Relaxed structures from a DFT study of interstitial C at the Frank partial of interstitial type in C (Fd-3m)

They can include metastable forms and reference structures, such as a clean host or a free molecule. Learned potentials proposed many of the starting structures, and made any amorphous part.

The defect in the dipole's cell (C625, charge -2), relaxed in r2SCAN:
625
Lattice="13.1884 -13.3421 0.0001 13.2961 13.3421 0.0001 0 0 10.0687" pbc="T T T"
C 16.671 -8.16 0.004
C 16.697 -6.638 0.026
C 12.28 -6.458 0.008
C 9.323 -6.064 0.004
C 13.757 -5.96 0.018
C 9.309 -4.496 0.025
C 13.772 -4.417 0.04
C 15.27 -3.955 0.05
C 10.79 -3.91 0.04
C 15.33 2.355 0.049
C 15.316 3.927 0.027
C 12.334 4.43 0.04
C 16.793 4.514 0.012
C 12.345 5.97 0.019
C 13.821 6.474 0.003
C 9.406 6.625 0.032
C 9.435 8.153 0.013
C 18.183 -6.27 0.05
C 18.206 -4.719 0.062
C 19.694 -4.361 0.076
C 19.749 -2.81 0.067
C 15.311 -2.379 0.068
C 10.784 -2.339 0.069
C 7.78 -1.936 0.079
C 16.836 -1.926 0.084
C 12.296 -1.812 0.069
C 16.841 -0.275 0.136
C 12.311 -0.247 0.089
C 13.827 0.26 0.077
C 13.824 1.827 0.061
C 9.32 1.926 0.119
C 18.307 1.996 0.113
C 10.819 2.394 0.086
C 6.37 2.741 0.09
C 10.84 3.958 0.059
C 6.423 4.317 0.07
C 7.899 4.684 0.068
C 7.926 6.241 0.052
C 9.329 0.314 0.182
C 7.858 -0.156 0.289
C 18.267 0.341 0.427
C 5.336 -0.903 1.01
C 3.881 -0.724 1.078
C 3.87 0.712 1.1
C 20.848 0.954 1.108
C 13.004 -12.575 1.18
C 15.848 -10.586 1.211
C 11.586 -10.525 1.209
C 13.007 -10.005 1.216
C 8.632 -8.687 1.232
C 13.012 -8.491 1.239
C 10.087 -8.06 1.24
C 14.473 -8.012 1.25
C 7.129 -6.296 1.244
C 7.115 -4.746 1.245
C 4.125 -3.136 1.192
C 21.947 -3.107 1.241
C 23.448 -2.751 1.226
C 5.555 -2.391 1.184
C 23.59 -1.252 1.186
C 22.266 -0.698 1.16
C 22.279 0.746 1.154
C 2.536 1.258 1.153
C 24.921 1.28 1.184
C 20.568 2.425 1.217
C 4.156 3.112 1.227
C 21.987 3.16 1.216
C 18.983 4.77 1.249
C 18.968 6.317 1.243
C 16.033 6.552 1.248
C 16.017 8.081 1.229
C 13.093 8.504 1.238
C 17.475 8.708 1.218
C 13.101 10.017 1.215
C 14.523 10.539 1.198
C 14.496 12.074 1.165
C 13.116 12.586 1.179
C 17.393 -8.731 1.26
C 18.912 -6.862 1.31
C 10.067 -6.529 1.259
C 14.491 -6.489 1.273
C 15.976 -6.059 1.287
C 11.539 -5.959 1.271
C 20.413 -4.952 1.312
C 16.002 -4.506 1.307
C 11.536 -4.411 1.293
C 17.494 -4.094 1.325
C 8.564 -4.024 1.288
C 13.03 -3.892 1.302
C 8.536 -2.409 1.326
C 13.042 -2.336 1.322
C 10.034 -1.824 1.338
C 14.556 -1.838 1.329
C 14.557 -0.263 1.346
C 11.562 1.853 1.34
C 16.065 1.856 1.325
C 13.068 2.351 1.319
C 17.549 2.483 1.333
C 13.075 3.907 1.298
C 8.619 4.09 1.333
C 17.525 4.067 1.29
C 14.565 4.432 1.282
C 10.107 4.512 1.314
C 5.697 4.93 1.308
C 14.562 5.978 1.263
C 10.13 6.061 1.292
C 11.614 6.498 1.275
C 7.199 6.841 1.314
C 11.632 8.02 1.254
C 8.713 8.728 1.269
C 17.538 -2.486 1.355
C 19.024 -2.083 1.409
C 10.064 -0.228 1.398
C 11.558 0.28 1.36
C 16.055 0.251 1.366
C 7.085 2.095 1.418
C 8.583 2.501 1.369
C 7.124 0.438 1.661
C 18.982 -0.338 1.776
C 5.737 -0.068 2.158
C 20.384 0.107 2.242
C 4.64 1.045 2.347
C 13.677 -12.064 2.438
C 3.36 -2.73 2.439
C 3.255 -1.243 2.369
C 21.472 -1.031 2.396
C 1.866 -0.753 2.409
C 24.259 -0.747 2.443
C 1.859 0.756 2.417
C 24.258 0.766 2.441
C 22.875 1.258 2.424
C 12.44 12.073 2.445
C 13.712 -10.525 2.469
C 10.865 -10.027 2.474
C 15.155 -10.046 2.476
C 10.834 -8.523 2.494
C 15.191 -8.547 2.503
C 16.674 -8.154 2.52
C 12.283 -7.983 2.503
C 7.863 -6.732 2.504
C 16.702 -6.626 2.542
C 12.281 -6.457 2.525
C 9.323 -6.063 2.521
C 13.759 -5.957 2.535
C 9.309 -4.496 2.543
C 6.378 -4.316 2.491
C 6.326 -2.764 2.478
C 21.242 -2.507 2.498
C 4.864 2.517 2.478
C 22.751 2.747 2.466
C 19.777 2.792 2.5
C 15.302 3.94 2.546
C 19.72 4.343 2.501
C 16.777 4.545 2.534
C 21.18 5.075 2.496
C 12.344 5.97 2.535
C 16.769 6.096 2.513
C 13.82 6.475 2.519
C 9.405 6.628 2.548
C 18.234 6.756 2.499
C 13.821 7.999 2.498
C 9.432 8.157 2.528
C 18.218 8.289 2.485
C 15.271 8.542 2.484
C 10.914 8.554 2.51
C 15.244 10.044 2.459
C 10.952 10.054 2.486
C 12.396 10.535 2.471
C 18.185 -6.255 2.564
C 18.211 -4.687 2.578
C 13.771 -4.416 2.557
C 19.685 -4.321 2.588
C 10.788 -3.91 2.557
C 15.268 -3.947 2.569
C 19.736 -2.726 2.609
C 15.289 -2.379 2.592
C 10.781 -2.34 2.585
C 7.78 -1.935 2.596
C 16.791 -1.907 2.623
C 12.288 -1.813 2.586
C 12.294 -0.245 2.605
C 13.788 0.261 2.594
C 13.803 1.832 2.579
C 9.319 1.926 2.634
C 18.304 2.007 2.61
C 10.817 2.395 2.601
C 15.302 2.37 2.568
C 6.37 2.741 2.607
C 10.839 3.958 2.574
C 6.423 4.319 2.586
C 12.332 4.431 2.556
C 7.898 4.686 2.583
C 7.924 6.247 2.568
C 16.761 -0.283 2.687
C 9.328 0.314 2.698
C 7.858 -0.157 2.805
C 18.225 0.216 2.893
C 5.337 -0.903 3.528
C 3.882 -0.724 3.596
C 3.871 0.712 3.618
C 20.759 0.914 3.601
C 13.002 -12.575 3.697
C 15.849 -10.585 3.728
C 11.586 -10.525 3.727
C 13.007 -10.005 3.734
C 8.627 -8.69 3.749
C 4.125 -3.135 3.71
C 23.445 -2.751 3.741
C 5.555 -2.39 3.701
C 23.569 -1.249 3.697
C 22.228 -0.702 3.668
C 22.22 0.734 3.65
C 2.537 1.258 3.67
C 24.918 1.279 3.701
C 20.543 2.409 3.727
C 4.157 3.113 3.743
C 21.98 3.152 3.731
C 16.014 8.086 3.747
C 17.475 8.71 3.736
C 13.1 10.017 3.731
C 14.523 10.538 3.715
C 14.495 12.073 3.682
C 13.115 12.585 3.695
C 17.394 -8.729 3.776
C 13.012 -8.491 3.756
C 10.085 -8.062 3.757
C 14.473 -8.011 3.767
C 18.912 -6.856 3.823
C 10.066 -6.53 3.776
C 14.491 -6.489 3.789
C 7.129 -6.294 3.761
C 15.976 -6.057 3.803
C 11.538 -5.96 3.788
C 20.411 -4.939 3.824
C 7.115 -4.744 3.762
C 15.999 -4.505 3.825
C 11.533 -4.412 3.81
C 17.488 -4.089 3.844
C 8.563 -4.023 3.805
C 13.026 -3.893 3.819
C 21.95 -3.109 3.76
C 8.536 -2.409 3.844
C 13.031 -2.338 3.84
C 14.534 -1.839 3.848
C 16.032 1.868 3.828
C 13.055 2.355 3.837
C 17.53 2.496 3.82
C 13.068 3.911 3.816
C 8.619 4.089 3.848
C 17.514 4.079 3.791
C 14.556 4.44 3.8
C 10.107 4.511 3.83
C 18.98 4.776 3.763
C 5.697 4.932 3.822
C 14.558 5.983 3.781
C 10.13 6.061 3.808
C 18.967 6.321 3.759
C 11.614 6.498 3.791
C 16.028 6.561 3.767
C 7.197 6.846 3.824
C 11.632 8.02 3.77
C 13.093 8.503 3.754
C 8.713 8.729 3.785
C 17.519 -2.484 3.883
C 10.031 -1.824 3.855
C 14.509 -0.26 3.855
C 10.059 -0.227 3.916
C 11.546 0.281 3.878
C 15.974 0.257 3.87
C 11.554 1.855 3.858
C 7.086 2.094 3.935
C 8.583 2.501 3.885
C 19.006 -2.082 3.976
C 7.125 0.438 4.179
C 18.927 -0.352 4.345
C 5.738 -0.068 4.676
C 20.334 0.089 4.785
C 3.255 -1.243 4.886
C 21.452 -1.043 4.919
C 1.866 -0.754 4.925
C 1.859 0.755 4.933
C 24.242 0.762 4.947
C 4.64 1.045 4.864
C 22.847 1.251 4.927
C 13.677 -12.064 4.953
C 13.712 -10.526 4.985
C 10.861 -10.031 4.989
C 15.155 -10.047 4.993
C 10.831 -8.525 5.01
C 15.19 -8.548 5.02
C 16.673 -8.157 5.036
C 12.281 -7.985 5.02
C 7.862 -6.732 5.021
C 12.279 -6.459 5.041
C 9.322 -6.063 5.038
C 6.378 -4.315 5.008
C 6.327 -2.764 4.996
C 3.36 -2.73 4.957
C 21.245 -2.521 5.02
C 24.252 -0.748 4.952
C 4.864 2.516 4.995
C 22.744 2.741 4.977
C 19.766 2.788 5.004
C 19.717 4.34 5.013
C 16.773 4.55 5.044
C 21.178 5.074 5.011
C 16.767 6.099 5.028
C 13.819 6.476 5.038
C 18.234 6.758 5.016
C 13.82 8 5.017
C 9.435 8.152 5.043
C 18.217 8.289 5.003
C 15.27 8.543 5.003
C 10.916 8.552 5.025
C 15.244 10.045 4.977
C 10.953 10.052 5.001
C 12.396 10.534 4.987
C 12.436 12.073 4.956
C 16.701 -6.63 5.057
C 18.185 -6.261 5.077
C 13.757 -5.959 5.052
C 18.212 -4.698 5.092
C 9.308 -4.496 5.06
C 13.768 -4.418 5.074
C 19.691 -4.341 5.1
C 10.786 -3.911 5.074
C 15.263 -3.949 5.086
C 19.746 -2.757 5.143
C 15.28 -2.38 5.11
C 10.778 -2.34 5.103
C 7.78 -1.935 5.114
C 16.779 -1.9 5.131
C 12.28 -1.814 5.105
C 12.282 -0.244 5.124
C 16.653 -0.241 5.137
C 13.762 0.261 5.111
C 13.791 1.835 5.095
C 18.238 2.033 5.071
C 10.816 2.396 5.12
C 15.287 2.378 5.081
C 6.37 2.74 5.123
C 15.295 3.945 5.061
C 10.838 3.959 5.093
C 6.423 4.316 5.101
C 12.331 4.431 5.075
C 7.899 4.683 5.096
C 12.344 5.971 5.053
C 7.926 6.239 5.079
C 9.406 6.624 5.063
C 9.328 0.314 5.217
C 9.319 1.926 5.153
C 7.858 -0.156 5.324
C 18.022 0.394 5.353
C 5.337 -0.903 6.045
C 3.882 -0.724 6.113
C 3.871 0.711 6.135
C 20.747 0.899 6.131
C 13 -12.576 6.208
C 15.848 -10.587 6.244
C 11.583 -10.527 6.241
C 13.005 -10.007 6.249
C 4.125 -3.136 6.228
C 5.555 -2.391 6.219
C 23.575 -1.254 6.207
C 22.238 -0.713 6.181
C 22.216 0.727 6.161
C 2.536 1.257 6.186
C 24.914 1.278 6.21
C 20.543 2.399 6.234
C 21.977 3.148 6.241
C 13.1 10.017 6.248
C 14.523 10.539 6.232
C 14.494 12.073 6.197
C 13.113 12.585 6.209
C 8.626 -8.694 6.262
C 17.392 -8.733 6.292
C 13.01 -8.493 6.273
C 10.083 -8.064 6.273
C 14.471 -8.014 6.283
C 18.912 -6.871 6.336
C 10.065 -6.531 6.293
C 14.489 -6.492 6.305
C 7.129 -6.295 6.278
C 15.974 -6.063 6.318
C 11.536 -5.961 6.305
C 20.421 -4.986 6.33
C 7.115 -4.745 6.279
C 16 -4.512 6.338
C 11.532 -4.414 6.327
C 8.563 -4.023 6.322
C 13.023 -3.896 6.337
C 21.956 -3.121 6.281
C 23.449 -2.756 6.258
C 16.015 1.872 6.339
C 17.523 2.533 6.311
C 4.155 3.11 6.26
C 13.07 3.91 6.337
C 17.512 4.085 6.301
C 14.559 4.437 6.321
C 10.107 4.511 6.348
C 18.98 4.774 6.277
C 5.696 4.925 6.338
C 14.559 5.981 6.301
C 10.131 6.06 6.326
C 18.968 6.319 6.275
C 11.614 6.498 6.309
C 16.03 6.556 6.287
C 7.203 6.824 6.332
C 11.633 8.019 6.287
C 16.016 8.083 6.267
C 13.093 8.503 6.272
C 8.718 8.715 6.301
C 17.475 8.709 6.254
C 17.494 -4.104 6.352
C 17.545 -2.497 6.387
C 8.536 -2.409 6.362
C 13.028 -2.341 6.358
C 10.032 -1.824 6.375
C 14.527 -1.844 6.365
C 14.488 -0.263 6.371
C 10.06 -0.226 6.438
C 15.917 0.247 6.361
C 11.55 0.281 6.401
C 11.557 1.855 6.379
C 13.059 2.354 6.359
C 8.583 2.501 6.404
C 8.62 4.089 6.366
C 19.084 -2.166 6.483
C 7.086 2.094 6.453
C 7.125 0.438 6.696
C 18.133 0.33 6.934
C 19.186 -0.649 7.245
C 5.738 -0.068 7.193
C 20.448 0.054 7.349
C 3.254 -1.244 7.403
C 1.865 -0.754 7.441
C 1.857 0.755 7.449
C 4.64 1.045 7.381
C 22.863 1.252 7.436
C 13.675 -12.066 7.468
C 13.71 -10.528 7.502
C 15.152 -10.05 7.509
C 10.86 -10.031 7.504
C 15.187 -8.553 7.537
C 10.831 -8.526 7.527
C 12.28 -7.986 7.537
C 7.862 -6.735 7.537
C 6.378 -4.317 7.526
C 6.326 -2.764 7.513
C 3.36 -2.73 7.474
C 21.252 -2.55 7.547
C 21.504 -1.055 7.455
C 24.257 -0.75 7.468
C 16.785 -0.279 7.535
C 24.251 0.762 7.457
C 18.312 1.972 7.491
C 4.863 2.516 7.512
C 22.744 2.741 7.49
C 19.775 2.775 7.501
C 19.72 4.332 7.524
C 21.178 5.07 7.525
C 18.235 6.753 7.534
C 13.821 7.999 7.535
C 18.218 8.287 7.521
C 15.271 8.542 7.52
C 10.917 8.551 7.543
C 15.244 10.044 7.495
C 10.956 10.051 7.52
C 12.398 10.534 7.504
C 12.439 12.073 7.472
C 16.669 -8.164 7.553
C 16.694 -6.643 7.573
C 12.278 -6.46 7.558
C 18.178 -6.28 7.591
C 9.322 -6.064 7.555
C 13.755 -5.963 7.569
C 18.205 -4.739 7.603
C 9.309 -4.496 7.577
C 13.768 -4.421 7.589
C 19.708 -4.424 7.592
C 15.263 -3.961 7.6
C 10.788 -3.911 7.592
C 19.76 -2.934 7.622
C 15.294 -2.388 7.614
C 10.781 -2.34 7.622
C 7.78 -1.935 7.632
C 16.809 -1.939 7.622
C 12.288 -1.814 7.625
C 13.792 0.26 7.639
C 13.808 1.83 7.62
C 10.818 2.395 7.639
C 15.309 2.367 7.603
C 6.37 2.74 7.641
C 15.307 3.935 7.584
C 10.84 3.958 7.612
C 6.423 4.316 7.62
C 12.333 4.43 7.593
C 16.784 4.53 7.568
C 7.9 4.683 7.616
C 12.345 5.97 7.571
C 16.773 6.089 7.551
C 7.927 6.238 7.599
C 13.821 6.475 7.556
C 9.407 6.623 7.582
C 9.437 8.15 7.563
C 12.296 -0.245 7.651
C 9.329 0.314 7.736
C 9.32 1.926 7.672
C 7.858 -0.156 7.841
C 18.982 -1.027 8.596
C 5.336 -0.903 8.562
C 3.881 -0.724 8.63
C 13.001 -12.576 8.726
C 4.125 -3.136 8.744
C 5.555 -2.391 8.735
C 23.593 -1.255 8.736
C 22.269 -0.707 8.711
C 3.87 0.711 8.652
C 22.27 0.736 8.683
C 20.829 0.93 8.66
C 2.535 1.257 8.703
C 24.918 1.278 8.727
C 14.523 10.539 8.749
C 14.495 12.074 8.714
C 13.114 12.585 8.727
C 15.847 -10.587 8.762
C 11.584 -10.527 8.758
C 13.004 -10.009 8.766
C 8.627 -8.692 8.78
C 17.392 -8.733 8.811
C 13.008 -8.496 8.79
C 10.085 -8.062 8.791
C 14.466 -8.02 8.801
C 10.066 -6.53 8.81
C 14.482 -6.504 8.823
C 7.13 -6.299 8.795
C 15.959 -6.082 8.837
C 11.539 -5.96 8.822
C 7.115 -4.747 8.796
C 11.536 -4.411 8.844
C 8.564 -4.024 8.839
C 21.96 -3.117 8.799
C 23.455 -2.756 8.778
C 17.579 2.397 8.837
C 20.548 2.404 8.754
C 4.155 3.111 8.778
C 21.978 3.152 8.761
C 17.544 4.036 8.818
C 14.566 4.432 8.838
C 18.987 4.758 8.794
C 14.562 5.978 8.818
C 10.131 6.06 8.844
C 18.969 6.312 8.792
C 11.614 6.497 8.827
C 16.033 6.552 8.804
C 11.633 8.019 8.805
C 16.017 8.081 8.784
C 13.093 8.503 8.79
C 8.719 8.718 8.824
C 17.475 8.708 8.771
C 13.101 10.017 8.766
C 18.912 -6.868 8.859
C 20.423 -4.98 8.858
C 15.981 -4.55 8.855
C 17.449 -4.171 8.871
C 13.032 -3.892 8.854
C 17.513 -2.626 8.889
C 8.536 -2.41 8.879
C 19.014 -2.405 8.868
C 13.045 -2.335 8.874
C 10.034 -1.825 8.891
C 14.566 -1.839 8.878
C 14.583 -0.267 8.883
C 11.557 0.28 8.919
C 16.131 0.26 8.87
C 16.09 1.84 8.855
C 11.562 1.853 8.897
C 13.068 2.351 8.876
C 8.583 2.501 8.922
C 13.075 3.907 8.854
C 8.62 4.09 8.885
C 10.107 4.511 8.866
C 5.696 4.927 8.858
C 7.203 6.828 8.863
C 10.063 -0.227 8.955
C 7.086 2.094 8.97
C 7.125 0.438 9.213
C 19.179 -0.153 9.594
C 5.737 -0.068 9.71
C 3.254 -1.243 9.921
C 20.504 0.185 9.909
C 4.639 1.045 9.898
C 13.675 -12.065 9.987
C 13.71 -10.527 10.02
C 10.863 -10.027 10.023
C 15.153 -10.049 10.028
C 10.833 -8.523 10.045
C 6.378 -4.318 10.042
C 6.326 -2.765 10.029
C 3.36 -2.73 9.991
C 21.241 -2.511 10.047
C 21.502 -1.023 9.974
C 1.865 -0.753 9.959
C 24.267 -0.748 9.992
C 1.857 0.755 9.967
C 24.264 0.765 9.984
C 22.883 1.259 9.967
C 4.863 2.516 10.03
C 22.75 2.746 10.012
C 21.18 5.071 10.046
C 18.236 6.75 10.049
C 18.218 8.286 10.036
C 15.271 8.542 10.036
C 15.244 10.044 10.011
C 10.955 10.052 10.039
C 12.399 10.535 10.023
C 12.444 12.073 9.995
C 15.188 -8.551 10.055
C 12.282 -7.984 10.054
C 7.862 -6.735 10.055
C 19.778 2.781 10.054
C 19.72 4.333 10.051
C 16.777 6.082 10.061
C 13.821 7.999 10.051
C 10.916 8.552 10.062
